Computed values

GaAlO3 in R32, #155, at 300 K / r2SCAN / lattice thermal conductivity (a): 14 W/(m K) / lattice thermal conductivity (b): 14 W/(m K) / lattice thermal conductivity (c): 16 W/(m K)
PdSeO3 in P21/m, #11 / r2SCAN and r2SCAN+rVV10 / static dielectric constant: 6.6